First-principles data

Task: estimate the rev-vdW-DF2 result for InB₂N₃ (R3̄c).
Answer: a 4.903 Å, c-axis lattice parameter 19.17 Å, density 4.456 g cm⁻³, mean nearest-neighbour distance 1.568 Å and average layer-to-layer distance 3.195 Å